First-principles data

rev-vdW-DF2 run on gaseous Zn(tmeda)(C3H9SeSi)2 (C3H9SeSi has SMILES C[Si](C)(C)[Se-]), from the crystal with space group P21/c, 4 formula units per primitive cell, an ordered model of a disordered crystal finished: molecular dipole moment = 6.22 D, mean distance between bonded zinc and selenium atoms = 2.376 angstrom, mean distance between bonded zinc and nitrogen atoms = 2.254 angstrom
PBE0-D3(BJ) run on gaseous SnCl3(NH2) finished: dipole moment μ = 2.46 D, HOMO level = -8.63 eV, calculated HOMO–LUMO gap = 6.19 eV, ZPE = 76.0 kJ mol⁻¹, standard entropy S° at 298 K = 393 J/(mol K), wavenumber of the strongest IR-active mode in the harmonic approximation = 560 cm⁻¹
scalar-relativistic r²SCAN run on an isolated pair of neutral N and Tc atoms, lowest electronic state found, positive if the Tc end is positive finished: net electric dipole at a pair distance of 0.45 Å = 0.03 D, net electric dipole at a pair distance of 0.5 Å = -0.89 D, net electric dipole at a pair distance of 0.6 Å = -1.01 D, net electric dipole at a pair distance of 0.7 Å = 0.52 D, net electric dipole at a pair distance of 0.8 Å = 0.47 D, net electric dipole at a pair distance of 0.9 Å = 0.89 D
PBE0-D3(BJ) run on gaseous InF3(NH3) finished: dipole moment μ = 6.13 D, HOMO level = -10.08 eV, calculated HOMO–LUMO gap = 8.17 eV, ZPE = 115.0 kJ mol⁻¹, standard entropy S° at 298 K = 372 J/(mol K), wavenumber of the strongest IR-active mode in the harmonic approximation = 616 cm⁻¹
PBE0-D3(BJ) run on gaseous InCl3(NHMe2) finished: dipole moment μ = 6.26 D, HOMO level = -8.66 eV, calculated HOMO–LUMO gap = 7.05 eV, ZPE = 260.7 kJ mol⁻¹, standard entropy S° at 298 K = 449 J/(mol K), wavenumber of the strongest IR-active mode in the harmonic approximation = 367 cm⁻¹
ωB97M-V without VV10//ωB97X-D3(BJ) run on gaseous SnMe3(NC4H8), name: trimethyl(pyrrolidino)tin finished: molecular dipole moment = 0.80 D
ωB97X-D3(BJ) run on gaseous RhH(hfac)(NH2)(CO), hfac: hexafluoroacetylacetonate finished: molecular dipole moment = 1.84 D
ωB97M-V without VV10//ωB97X-D3(BJ) run on gaseous AuCl, name: gold monochloride finished: molecular dipole moment = 4.24 D
PBE0-D3(BJ) run on gaseous TaF5(AsH3) finished: dipole moment μ = 3.80 D, HOMO level = -9.37 eV, calculated HOMO–LUMO gap = 7.55 eV, ZPE = 92.9 kJ mol⁻¹, standard entropy S° at 298 K = 427 J/(mol K), wavenumber of the strongest IR-active mode in the harmonic approximation = 648 cm⁻¹
ωB97X-D3(BJ) run on gaseous Ga(C2H5)(CH3)2 finished: molecular dipole moment = 0.08 D
PBE0-D3(BJ) run on gaseous BH3(NCMe), NCMe: acetonitrile finished: dipole moment μ = 7.28 D, HOMO level = -7.66 eV, calculated HOMO–LUMO gap = 6.96 eV, ZPE = 202.3 kJ mol⁻¹, standard entropy S° at 298 K = 297 J/(mol K), wavenumber of the strongest IR-active mode in the harmonic approximation = 2510 cm⁻¹
scalar-relativistic r²SCAN run on isolated neutral Cd–Ba atom pair, lowest state found, a positive value means Ba is the positive end of the dipole finished: net electric dipole at a pair distance of 1.4 Å = 7.29 D, net electric dipole at a pair distance of 1.5 Å = 7.65 D, net electric dipole at a pair distance of 1.6 Å = 7.83 D, net electric dipole at a pair distance of 1.8 Å = 7.89 D, net electric dipole at a pair distance of 2 Å = 7.83 D, net electric dipole at a pair distance of 2.2 Å = 7.78 D
ωB97M-V without VV10//ωB97X-D3(BJ) run on gaseous B(SiCl3)Cl2, name: dichloro(trichlorosilyl)borane finished: molecular dipole moment = 0.91 D
scalar-relativistic r²SCAN run on isolated neutral H–Cd atom pair, lowest state found, a positive value means Cd is the positive end of the dipole finished: net electric dipole at a pair distance of 1.2 Å = -0.45 D, net electric dipole at a pair distance of 1.3 Å = -0.28 D, net electric dipole at a pair distance of 1.4 Å = -0.09 D, net electric dipole at a pair distance of 1.5 Å = 0.12 D
ωB97M-V without VV10//ωB97X-D3(BJ) run on gaseous Al(O2CH)2, name: bis(formato)aluminium finished: molecular dipole moment = 1.35 D
ωB97X-D3(BJ) run on gaseous SiCl2(CH3)2 finished: molecular dipole moment = 2.48 D
ωB97M-V without VV10//ωB97X-D3(BJ) run on gaseous Mo(NtBu)Cl2, name: (tert-butylimido)dichloromolybdenum finished: molecular dipole moment = 4.27 D
PBE0-D3(BJ) run on gaseous Zn(hfac)2, hfac: hexafluoroacetylacetonato finished: dipole moment μ = 0.00 D, HOMO level = -8.37 eV, calculated HOMO–LUMO gap = 5.12 eV, ZPE = 354.7 kJ mol⁻¹, standard entropy S° at 298 K = 717 J/(mol K), wavenumber of the strongest IR-active mode in the harmonic approximation = 1243 cm⁻¹
ωB97X-D3(BJ) run on gaseous RuCl(CO)3 finished: molecular dipole moment = 3.33 D
ωB97M-V without VV10//ωB97X-D3(BJ) run on gaseous Ir(OH)3, name: trihydroxoiridium finished: molecular dipole moment = 3.68 D
PBE0-D3(BJ) run on gaseous Zn(NHtBu)2 finished: dipole moment μ = 0.46 D, HOMO level = -6.06 eV, calculated HOMO–LUMO gap = 5.60 eV, ZPE = 722.0 kJ mol⁻¹, standard entropy S° at 298 K = 515 J/(mol K), wavenumber of the strongest IR-active mode in the harmonic approximation = 1258 cm⁻¹
PBE0-D3(BJ) run on gaseous [Sn(OH)2]2 finished: dipole moment μ = 1.14 D, HOMO level = -6.61 eV, calculated HOMO–LUMO gap = 5.44 eV, ZPE = 143.9 kJ mol⁻¹, standard entropy S° at 298 K = 420 J/(mol K), wavenumber of the strongest IR-active mode in the harmonic approximation = 599 cm⁻¹
PBE0-D3(BJ) run on gaseous Al(OMe)3 finished: dipole moment μ = 0.00 D, HOMO level = -7.93 eV, calculated HOMO–LUMO gap = 7.35 eV, ZPE = 332.8 kJ mol⁻¹, standard entropy S° at 298 K = 425 J/(mol K), wavenumber of the strongest IR-active mode in the harmonic approximation = 1231 cm⁻¹
PBE0-D3(BJ) run on gaseous PbF3 finished: dipole moment μ = 3.38 D, HOMO level = -9.40 eV, calculated HOMO–LUMO gap = 2.94 eV, ZPE = 11.3 kJ mol⁻¹, standard entropy S° at 298 K = 332 J/(mol K), wavenumber of the strongest IR-active mode in the harmonic approximation = 516 cm⁻¹